Q: What does at 0 K, r2SCAN give for Ta2AlGaNa4O10 (Pmc2_1)?
A: The largest clamped Pockels coefficient r is 40.92 pm/V, the clamped n³r in the best direction is 295.5 pm/V and the largest clamped n³r over the permittivity along the field is 4.72 pm/V.

Task: estimate the at 0 K, the Pockels tensor result for ordered In0.5Al0.5F2 (Pnma).
Answer: largest clamped Pockels coefficient r 0.00 pm/V, largest clamped n³r over the permittivity along the field 0.00 pm/V and clamped n³r in the best direction 0.0 pm/V

Task: estimate the at 0 K, r2SCAN result for MgCaLi2P2 (P3m1).
Answer: largest clamped Pockels coefficient r 1.71 pm/V, largest clamped n³r 34.1 pm/V and largest clamped n³r over the permittivity along the field 1.83 pm/V

Task: estimate the at 0 K, r2SCAN+rVV10 result for ordered As2Te1.5S1.5 (P1).
Answer: largest clamped Pockels coefficient r 10.59 pm/V, largest clamped n³r 380.3 pm/V and clamped n³r over the permittivity along the field in the best direction 25.41 pm/V

Task: estimate the at 0 K, r2SCAN result for SrYAlTiO6 (Pc).
Answer: largest clamped Pockels coefficient r 23.27 pm/V, largest clamped n³r 234.6 pm/V and largest clamped n³r over the permittivity along the field 4.38 pm/V

Task: estimate the at 0 K, r2SCAN result for TiHfZn2N4 (Pc).
Answer: largest clamped Pockels coefficient r 2.98 pm/V, largest clamped n³r over the permittivity along the field 3.67 pm/V and clamped n³r in the best direction 53.3 pm/V

Task: estimate the at 0 K, r2SCAN result for aluminum monoxycarbide (Al2CO) (Pna2_1).
Answer: largest clamped Pockels coefficient r 2.18 pm/V, largest clamped n³r over the permittivity along the field 2.17 pm/V and clamped n³r in the best direction 25.0 pm/V

Q: What does at 0 K, r2SCAN+rVV10 give for InSnI3 (R3c)?
A: The largest clamped Pockels coefficient r is 46.66 pm/V, the largest clamped n³r is 889.0 pm/V and the clamped n³r over the permittivity along the field in the best direction is 12.84 pm/V.

Task: estimate the at 0 K, r2SCAN+rVV10 result for titanium pyrophosphate (TiP2O7) (Fdd2).
Answer: largest clamped Pockels coefficient r 6.65 pm/V, largest clamped n³r 33.7 pm/V and clamped n³r over the permittivity along the field in the best direction 5.97 pm/V

Q: What does at 0 K, r2SCAN give for NaLaSn2(P2S6)2 (P1)?
A: The largest clamped Pockels coefficient r is 19.88 pm/V, the largest clamped n³r over the permittivity along the field is 7.61 pm/V and the clamped n³r in the best direction is 308.4 pm/V.

Q: What does at 0 K, r2SCAN give for Ta8Ag7NaO24 (R3)?
A: The largest clamped Pockels coefficient r is 0.64 pm/V, the largest clamped n³r over the permittivity along the field is 0.55 pm/V and the clamped n³r in the best direction is 5.5 pm/V.

Q: What does at 0 K, r2SCAN+rVV10 give for AlGaSe3 (Cc)?
A: The largest clamped Pockels coefficient r is 7.16 pm/V, the largest clamped n³r is 113.7 pm/V and the clamped n³r over the permittivity along the field in the best direction is 10.28 pm/V.